DFT results

According to r2SCAN+D3(BJ)+SOC, tetragonal CaPdAuAg [I$\bar{4}$m2] has a DOS within ~0.2 eV of E$_{F}$ of 0.251 states/eV per atom and a mean carrier speed at the Fermi energy of 8.897 10⁵ m/s.

According to LDA, the neutral Si vacancy (site 4 of 7) in monoclinic GeSi$_{7}$ [C2/m] (periodic cell with 48 atoms) has a calculated highest occupied to lowest unoccupied eigenvalue gap of 0.000 eV.

According to LDA (VWN), Sc4CS3 [I4/mmm] has a DOS within ~0.4 eV of E$_{F}$ of 0.355 states/eV per atom.

According to GGA-PBEsol, BeZnCd2SeTe3 [Cm] (remark: doubtful) has an average ε$_{∞}$ of 8.299 and a long-wavelength refractive index n$_{∞}$ averaged over polarisation directions of 2.881.

According to r²SCAN, Sb substituting for P (site 3 of 3) in Ga3Al2P5 [C2] (1 in 15) has a substitution energy E$_{sub}$ of 1.13 eV.

According to HSE12s, Cd on the Ag site (site 6 of 6) in orthorhombic Ag$_{11}$CuSn$_{3}$Sb [Pmm2] (substituted fraction x = 1/22) has a DOS within ~0.4 eV of E$_{F}$ of 0.220 states/eV per atom.

According to r²SCAN, orthorhombic CeU$_{3}$B$_{3}$C$_{5}$ [Pmm2] has a DOS within ~0.4 eV of E$_{F}$ of 0.965 states/eV per atom.

At the PET-OMat-S (machine-learned potential) level, VCr [Imma] shows a cell volume per atom of 12.4 Å³ per atom.